Simulation summary

formula, symmetry, system, theory, remark, result
Ca5Ga6O14, "Cmc21, No. 36", "N_{O}, 8b site (0.13, 0.12, 0.38)", HSE06, -, triple donor level (+3/+2) above Ev 0.84 eV; triple donor level (+3/+2) below Ec 4.07 eV; acceptor level (0/-1) above Ev 2.62 eV; acceptor level (0/-1) below Ec 2.29 eV
zircon-type YVO4, -, Va_{V}, HSE06, further charges may be stable, transition level (-3/-4) above Ev 3.98 eV; transition level (-3/-4) below Ec 0.60 eV; transition level (-4/-5) above Ev 4.19 eV; transition level (-4/-5) below Ec 0.38 eV
C6H4Ag2N8, "Pna21, No. 33", "O_{N}, site 4a: 0.15 0.28 0.47", r2SCAN+rVV10 with HSE06 band edges, -, donor level (+1/0) above Ev 0.87 eV; donor level (+1/0) below Ec 1.97 eV; acceptor level (0/-1) above Ev 1.84 eV; acceptor level (0/-1) below Ec 1.01 eV
beta-Si3N4, "P63/m, No. 176", N_{Si}, HSE06, -, triple acceptor level (-2/-3) above Ev 3.91 eV; triple acceptor level (-2/-3) below Ec 1.86 eV
ferroelectric orthorhombic HfO2, -, (V_{Hf}–Zr_{Hf}) defect complex, r2SCAN, Zr_Hf–v_Hf(-4) may not be converged; Zr_Hf–v_Hf can rearrange into a lower defect, transition level (-2/-4) above Ev 1.10 eV
Cs2HfF6, "P-3m1, No. 164", Al_{Hf}, HSE06, further charges may be stable, acceptor level (0/-1) above Ev 2.32 eV; acceptor level (0/-1) below Ec 7.26 eV
Cu2CdSiSeS3, "Cm, No. 8", In_{Cd}, HSE06, -, donor level (+1/0) above Ev 1.64 eV; donor level (+1/0) below Ec 0.45 eV; acceptor level (0/-1) above Ev 1.76 eV; acceptor level (0/-1) below Ec 0.33 eV
NaGaO2, "Pna21, No. 33", O_{i}, r2SCAN with HSE06 band edges, -, donor level (+1/0) above Ev 1.01 eV; donor level (+1/0) below Ec 3.64 eV; acceptor level (0/-1) above Ev 3.32 eV; acceptor level (0/-1) below Ec 1.34 eV; double acceptor level (-1/-2) above Ev 3.58 eV; double acceptor level (-1/-2) below Ec 1.08 eV
scheelite SrWO4, "I41/a, No. 88", V_{O}, HSE06, further charges may be stable, double donor level (+2/+1) above Ev 2.48 eV; double donor level (+2/+1) below Ec 3.57 eV; donor level (+1/0) above Ev 3.41 eV; donor level (+1/0) below Ec 2.64 eV
beta-Ga2O3, "C2/m, No. 12", "Mo_{Ga}, 4i site at (0.09, 0, 0.29)", r2SCAN with HSE06 band edges, further charges may be stable, triple donor level (+3/+2) above Ev 1.76 eV; triple donor level (+3/+2) below Ec 2.42 eV; double donor level (+2/+1) above Ev 2.76 eV; double donor level (+2/+1) below Ec 1.42 eV
MgGa2SiN4, "I-42m, No. 121", Mg_{Ga}, DD-RSH-CAM, -, acceptor level (0/-1) above Ev 1.07 eV; acceptor level (0/-1) below Ec 3.76 eV
antiperovskite Ca3SnO, Pm-3m, N on Sn's site, r2SCAN with HSE06 band edges, -, donor level (+1/0) above Ev 0.27 eV; donor level (+1/0) below Ec 0.10 eV
theta-Al2O3, -, (Mg_{Al}–Hf_{Al}) defect complex, PBE0, -, donor level (+1/0) above Ev 0.53 eV; acceptor level (0/-1) above Ev 6.55 eV; double acceptor level (-1/-2) above Ev 6.56 eV
AgSnO(AsO4), C2/c, Sn vacancy, r2SCAN with HSE06 band edges, -, double acceptor level (-1/-2) above Ev 0.41 eV; double acceptor level (-1/-2) below Ec 1.88 eV
SrY2O4, "Fd-3m, No. 227", V_{Sr}, r2SCAN with HSE06 band edges, -, transition level (+4/+3) above Ev 0.37 eV; transition level (+4/+3) below Ec 4.91 eV; double acceptor level (-1/-2) above Ev 1.80 eV; double acceptor level (-1/-2) below Ec 3.48 eV
zinc-blende Si0.5Ge0.5, -, "(P_{Ge}–C_{Si}) defect complex, ordered alloy", HSE06, C_Si–P_Ge(+1) can rearrange into a lower defect; C_Si–P_Ge(0) can rearrange into a lower defect, donor level (+1/0) above Ev 0.61 eV; donor level (+1/0) below Ec 0.49 eV
hexagonal perovskite Ba3MgSb2O9, -, V_{Mg}, r2SCAN with HSE06 band edges, -, double acceptor level (-1/-2) above Ev 1.11 eV; double acceptor level (-1/-2) below Ec 3.70 eV
low quartz (SiO2), -, (Sn_{Si}–C_{Si}) defect complex, HSE06, -, donor level (+1/0) above Ev 0.82 eV; donor level (+1/0) below Ec 6.96 eV
BaWTeO5F2, "P21/c, No. 14", "S_{F}, reduced coordinates (0.0, 0.67, 0.97), position 4e", r2SCAN with HSE06 band edges, further charges may be stable, transition level (+3/+1) above Ev 1.34 eV; transition level (+3/+1) below Ec 3.20 eV; transition level (+1/-1) above Ev 2.29 eV; transition level (+1/-1) below Ec 2.24 eV
ZrSnF6, "P2/c, No. 13", Sn_{i}, DD-RSH-CAM, -, double acceptor level (-1/-2) above Ev 5.14 eV; double acceptor level (-1/-2) below Ec 1.43 eV
tetragonal PbTeO3, -, Tl_{Pb}, r2SCAN with HSE06 band edges, -, transition level (+1/-1) above Ev 1.33 eV; transition level (+1/-1) below Ec 2.49 eV
double perovskite Ba2DySbO6, -, Dy_{Ba}, r2SCAN with HSE06 band edges, further charges may be stable; 4f levels left out, transition level (+1/-1) above Ev 4.24 eV; transition level (+1/-1) below Ec 1.40 eV; transition level (-1/-3) above Ev 4.57 eV; transition level (-1/-3) below Ec 1.06 eV
Ba2Sc2(B2O5)(BO3)2, "C2/c, No. 15", V_{Ba}, HSE06, -, acceptor level (0/-1) above Ev 0.73 eV; acceptor level (0/-1) below Ec 4.59 eV; double acceptor level (-1/-2) above Ev 0.84 eV; double acceptor level (-1/-2) below Ec 4.47 eV
CaTiSiO5, "C2/c, No. 15", Fe_{Ti}, HSE06, -, donor level (+1/0) above Ev 0.73 eV; donor level (+1/0) below Ec 3.96 eV; acceptor level (0/-1) above Ev 1.60 eV; acceptor level (0/-1) below Ec 3.09 eV; double acceptor level (-1/-2) above Ev 4.25 eV; double acceptor level (-1/-2) below Ec 0.44 eV